[GGA-PBEsol] rock salt NpSb, Sn_Sb, substituted fraction x = 1/16: energy of substitution = 1.2 eV
[BEEF-vdW] Ba2GeAs2 (space group P21/c, #14), S_As (site 2 of 2), substituted fraction x = 1/16 (remark: doubtful: it includes the strain energy of another functional's geometry): energy of substitution = -0.9 eV
[optPBE-vdW] Sc2Sr2BaO6 (space group I4/mmm, #139), Bi_Sr, substituted fraction x = 1/6 (remark: doubtful: it includes the strain energy of another functional's geometry): energy of substitution = 5.3 eV
[HSE06 hybrid DFT] Ti2Ru3RhAl2 (space group Pmm2), W substituting for Ru (next to 2 Al, 2 Rh, 4 Ru and 6 Ti), 1 in 12 (remark: doubtful: the cell isn't fully relaxed): energy of substitution = 3.3 eV
[PET-OMAD-S (machine-learned potential)] L12 Pt3Ag (space group Pm-3m), Ir substituting for Ag, 1 in 8: energy of substitution = 0.0 eV
[PET-OMat-S (machine-learned potential)] Al3Ga2NiSc3 (space group P31m, #157), Cu_Ga, substituted fraction x = 1/6: energy of substitution = 0.7 eV
[GGA-PBEsol] stannite HgCu2SiTe4 (space group I-42m, #121), Ga_Cu, substituted fraction x = 1/8 (remark: doubtful): energy of substitution = 1.0 eV
[r2SCAN meta-GGA] CuScOS (space group R-3m, #166), N_O, substituted fraction x = 1/8: energy of substitution = 3.9 eV
[PET-OMAD-S (machine-learned potential)] CuYSi (space group P63/mmc, #194), La_Y, substituted fraction x = 1/8: energy of substitution = 0.5 eV
[r2SCAN meta-GGA] Ti4C2SSe (space group P-6m2, #187), As_S, substituted fraction x = 1/4: energy of substitution = 1.8 eV
[GGA-PBEsol] Al12Sr (space group C2/m, #12), Ga_Al (site 3 of 3), substituted fraction x = 1/24: energy of substitution = -0.1 eV
[r2SCAN-L] pyrite PtN2, Nb_Pt, substituted fraction x = 1/8 (remark: doubtful: it includes the strain energy of another functional's geometry): energy of substitution = -0.7 eV
[DFT-LDA] C15 Co2Ti (space group Fd-3m, #227), Pb_Co, substituted fraction x = 1/16 (remark: doubtful: it includes the strain energy of another functional's geometry): energy of substitution = 3.7 eV
[PET-OMat-S (machine-learned potential)] Ge2As2Te5 (space group P-3m1), Sn substituting for Ge, 1 in 8 (remark: doubtful: it includes the strain energy of another functional's geometry): energy of substitution = -0.3 eV
[SevenNet-l3i5 (machine-learned potential)] Ag5Cu3 (space group P4/mmm), Au substituting for Ag (site 2 of 3), 1 in 20: energy of substitution = -0.3 eV
[GGA-PBEsol] TiVMo6 (space group P4/mmm), Sn substituting for V, 1 in 4: energy of substitution = 1.3 eV
[MS0] CuC2N3 (space group Cmcm), Ge substituting for C, 1 in 12 (remark: doubtful: it includes the strain energy of another functional's geometry): energy of substitution = 1.6 eV
[vdW-DF2] Al4IrRh (space group P4/mmm, #123), Ru_Rh, substituted fraction x = 1/4 (remark: doubtful: it includes the strain energy of another functional's geometry): energy of substitution = 0.3 eV
[r2SCAN+SOC] MoW5V6 (space group C2/m, #12), Ta_W (site 2 of 3), substituted fraction x = 1/10 (remark: doubtful: it includes the strain energy of another functional's geometry): energy of substitution = 0.2 eV
[GGA-PBEsol] FeTaSi (space group Pnma, #62), W_Ta, substituted fraction x = 1/8: energy of substitution = 0.8 eV
[HSE06 hybrid DFT] M'-YTaO4 (space group P2/c), Cd substituting for Y, 1 in 4 (remark: doubtful: it includes the strain energy of another functional's geometry): energy of substitution = 9.9 eV
[r2SCAN meta-GGA] GaMn (space group R-3m, #166), Cu_Mn (site 1 of 3), substituted fraction x = 1/13 (remark: doubtful): energy of substitution = -0.4 eV
[MACE-MPA-0 (machine-learned potential)] Ti2MgO4 (space group R3m, #160), N_O (site 4 of 4), substituted fraction x = 1/16: energy of substitution = 2.3 eV
[optPBE-vdW] Ru2NaKO6 (space group C2/c, #15), Ba_K, substituted fraction x = 1/4 (remark: not the ground state; doubtful: it includes the strain energy of another functional's geometry): energy of substitution = -2.3 eV